Crystal	Space group	Case	Theory	Volume [Å³ per atom]
AlZn2Au8	C2/m	(100) plane strained biaxially by -3%	r2SCAN	16.6